Calculated properties

CsAuZnTe2 (space group Cmme) / SevenNet-0 (machine-learned potential) / formation energy: -0.6 eV/atom
InAl2BN4 (space group P-42m), +3.6% uniaxial strain along [001] / PET-OMAD-S (machine-learned potential) / energy relative to the unstrained cell: 8.734 meV/atom / uniaxial stress, positive in tension: 8.177 GPa
SrRu2GeAs (space group I4mm) / LDA (VWN) / density of states within about 0.2 eV of the Fermi level: 0.508 states/eV per atom
KNbS3 (space group R-3) / MACE-MPA-0 (machine-learned potential) / lowest optical phonon at the zone centre (negative if imaginary): 40.40 cm⁻¹
Ti5Rh3 (space group P4/mmm) / HSE / density of states within about 0.2 eV of the Fermi level: 0.457 states/eV per atom
CsKH2Cl4 (space group I422) / LDA / volume: 24 Å³/atom
GeSnSSe (space group Cm) / MACE-MPA-0 (machine-learned potential) / shear modulus (Hill average): 7.78 GPa / Young's modulus (Hill average): 20.09 GPa / Poisson's ratio (Hill average): 0.292 / longitudinal speed of sound in a polycrystal: 2.351 km/s / transverse speed of sound in a polycrystal: 1.274 km/s / elastic Debye temperature: 142.5 K
yttrium nickel borocarbide (space group I4/mmm) / LDA / density of states within about 0.2 eV of the Fermi level: 0.496 states/eV per atom